Simulation summary

| formula | case | functional | remark | E(TS) − E(free molecule) − E(empty glass) [eV] | barrier height from the molecule's lowest-energy configuration adjacent to the bond [eV] |
|---|---|---|---|---|---|
| densified glassy SiO2 | reaction Si-O + HCl → Si-Cl + H-O of one molecule with one Si-O bond, at one 1.65 Å bond picked for a low product, with the attacked Si bonded to 4 O, and the leaving O to 2 Si at an angle of 123° to the bond | r2SCAN on r2SCAN+rVV10 geometries | barely checked against measurements; the glass is a bond-switching model; probably about 0.2 eV too low, to judge by coupled cluster on molecules | 1.44 | 0.60 |